## OH-terminated m-ZrO2(-111) (4.5 bridging OH nm⁻²), surface Zr atom (bonded to 7 O, and to O of the adsorbate; 1.9 Å below the adsorbate-free surface's top heavy atom) beside reacted H2O2 (split into HO2 (on Zr) and H (on O)), adsorbate coverage of 0.75 per nm²
HSE06 ΔSCF on r2SCAN+rVV10 geometries results
remark: its lab check passed, but had no case like this; other products may be lower; less sure for a transition metal in a compound
XPS chemical shift of Zr 3d5/2 from the substrate component: 0.24 eV